Computed values

formula, system, functional, remark, calculated harmonic O-H stretch frequency [cm-1], O–H bond length [Å], net atomic charge of H from Bader analysis [e]
interstitial H in a non-crystalline In-Ga-Sn mixed oxide (In:Ga:Sn = 1:1:1 by moles of metal), "q = -1, hydroxyl site: O coordinated by Ga (2.04 Å), In (2.09 Å), In (2.64 Å), next O 1.45 Å away from H", r²SCAN, a learned potential made the glass; this method's wavenumbers just missed their lab check, 2796, 1.008, 0.62
amorphous indium silicon oxide (In:Si = 14:1 in atomic ratio) with interstitial hydrogen, "charge -1, hydroxyl O bonded to In at 2.19, 2.26 and 2.40 Å, next O at 1.55 Å from H", r²SCAN, a learned potential made the glass; this method's wavenumbers just missed their lab check, 2563, 1.025, 0.61
amorphous indium titanium oxide (In:Ti = 5:1 in atomic ratio) with interstitial hydrogen, "hydroxyl form, q = -1, O bound to Ti/In at 2.08/2.13 Å, next-closest O to H 2.02 Å away", r²SCAN, a learned potential made the glass; this method's wavenumbers just missed their lab check, 3655, 0.967, 0.55
amorphous indium tin oxide (In:Sn = 5:1 in atomic ratio) with interstitial hydrogen, "q = -1, hydroxyl site: O coordinated by Sn (2.16 Å), In (2.32 Å), In (2.51 Å), next O 2.22 Å away from H", r²SCAN, a learned potential made the glass; this method's wavenumbers just missed their lab check, 3715, 0.967, 0.55
amorphous indium hafnium oxide (In:Hf = 5:1 in atomic ratio) with interstitial hydrogen, "charge -1, hydroxyl O bonded to In at 2.29, 2.32 and 2.33 Å, next O at 1.95 Å from H", r²SCAN, a learned potential made the glass; this method's wavenumbers just missed their lab check, 3444, 0.982, 0.59
interstitial H in a non-crystalline In-Al-Zn mixed oxide (In:Al:Zn = 3:1:2 by moles of metal), "charge +1, hydroxyl O bonded to In at 2.23, 2.26 and 2.44 Å, next O at 1.9 Å from H", r²SCAN, a learned potential made the glass; this method's wavenumbers just missed their lab check, 3502, 0.977, 0.59